Simulation summary

ScLaMg6 in P4/mmm, neutral Mg vacancy (next to 2 La, 10 Mg and 2 Sc), 32-atom simulation cell
functional: r²SCAN+D3(BJ)
density of states within about 0.4 eV of the Fermi energy: 0.567 states/eV per atom

Mg4AgCu in I422, (100) surface, 16.2 Å film
functional: DFT (LDA)
density of states within about 0.2 eV of the Fermi energy: 0.404 states/eV per atom

Au12Ge in Im-3, Cu atom occupying an Au lattice site, doped with 8.33% copper
functional: DFT-r2SCAN
density of states within about 0.4 eV of the Fermi energy: 0.316 states/eV per atom

SnPd4 in Fdd2, neutral antisite Pd on the Sn sublattice, 30-atom simulation cell
functional: r²SCAN+SOC
density of states within about 0.4 eV of the Fermi energy: 0.714 states/eV per atom

Ag3SI in R3
functional: DFT-HSE06
theoretical largest spacing between adjacent energy levels near the Fermi level: 1.528 eV
theoretical HOMO-LUMO gap: 1.528 eV
experimental value: Ag3SI (β, Pm-3m): optical gap = 1.11 eV (298 K, annealed, photoacoustic spectroscopy)

Au2Sn3 in R-3c, (10-11) surface, 11.7 Å film
functional: DFT (LDA)
remark: doubtful: it includes the strain energy of another functional's geometry
E_surf: 0.6 J/m2

NiRh4Ca2B4 in Fmmm
functional: DFT-PBEsol
remark: doubtful: the average over energy may be far from the value at the Fermi level itself, and can even change the other way
density of states within about 0.4 eV of the Fermi energy: 0.190 states/eV per atom

Bi2Ge3O9 in P63/m, Ir atom occupying a Ge lattice site, 1 in every 6 substituted
functional: DFT-HSE06
theoretical largest spacing between adjacent energy levels near the Fermi level: 2.350 eV
theoretical HOMO-LUMO gap: 2.350 eV
net magnetic moment of the simulation cell (spin only): 1 μB
maximum site-projected spin moment: 0.461 μB

ReSnS4 in Pmma, isolated sheet, number of layers: 1
functional: rev-vdW-DF2
vacuum work function: 3.6 eV

stibioclaudetite (SbAsO3) in P21/c, Zn atom occupying a Sb lattice site, 1 in every 8 substituted
functional: r²SCAN+rVV10
remark: doubtful: it includes the strain energy of another functional's geometry
substitution energy E_sub: 1.9 eV

Hg4SeSTe2 in C2
functional: MACE-MPA-0 (machine-learned potential)
V/N: 33 Å3/atom

cesium lead bromide in Cmcm
functional: DFT-PBEsol
theoretical bandgap energy: 2.6 eV

Nb7TaAsP7 in P2, neutral Nb vacancy (site 1 of 5), 32-atom simulation cell
functional: rev-vdW-DF2
density of states within about 0.4 eV of the Fermi energy: 0.435 states/eV per atom

inverse Heusler CoFe2Ge, Rh atom occupying a Fe lattice site (next to 4 Fe and 4 Ge), 1 in every 16 substituted
functional: DFT-PBEsol
substitution energy E_sub: -0.2 eV

Ti2NbPd8 in C2/m, (001) surface, 18.0 Å film
functional: DFT-r2SCAN
density of states within about 0.2 eV of the Fermi energy: 0.550 states/eV per atom

Au7GaSn2Sb2 in I4/mmm, neutral Ga-on-Sn antisite, 24-atom cell, from the pure elements
functional: SOGGA
remark: doubtful: it includes the strain energy of another functional's geometry
formation energy: 0.3 eV